Simulation summary

With DFT (LDA), we obtain for a SnS-type SnSiSSe monolayer with Si and S on top and Sn and Se on the bottom (structural relaxation initialized in a polar state) (remark: not checked against measurements; the polarization's branch is taken from another method; another form is lower than the polar one) an in-plane 2D electric polarization of 459 pC/m and an effective charge from the dipole moment per metal atom divided by its polar displacement of 4.5 e.

With DFT-PBEsol, we obtain for Janus monolayer Si2SeTe of SnS type with Si–Se in the top sublayer and Si–Te in the bottom sublayer (structural relaxation initialized in a polar state) (remark: not checked against measurements; the polarization's branch is taken from another method; another form is lower than the polar one) an in-plane 2D electric polarization of 391 pC/m and an effective charge from the dipole moment per metal atom divided by its polar displacement of 6.9 e.